cleavage of the Si–O bond of the borosilicate glass model cluster Si(OH)<sub>3</sub>-OB(OH)<sub>3</sub>⁻ by aqueous HF, 3 additional explicit water molecules, 1 M etchant, associative pathway, not the lowest path found by r2SCAN-D4/SMD//B3LYP-D4 (remark: this method missed its lab check) => Gibbs energy of activation at 25 °C taken as the largest increase from the reactants or any preceding minimum 60.4 kJ/mol